Simulation summary

Compound	Space group	Functional	Remark	Result
monoclinic Mg2InBi	P21/m	r²SCAN+rVV10	-	Bi 6p electron count per atom (filled states) 4.3; mean energy of the filled bismuth 6p states measured from the Fermi level -2.80 eV
monoclinic SrVO(PO4)	C2/c	r²SCAN+U	-	μ0M 0.24 T
monoclinic CaMg3Ir	P21/m	r²SCAN	-	ρλ along the worst axis 24.4 ×10⁻¹⁶ Ω m²
CrRh3	P63/mmc	r²SCAN	metallic, and in good metals electrons carry most of the heat	bulk/shear modulus ratio 2.10; longitudinal sound velocity vL 5.86 km s⁻¹; transverse sound velocity 3.16 km s⁻¹; mean acoustic wave velocity 3.53 km s⁻¹; Debye characteristic temperature 441 K; κ_min 1.2 W/m-K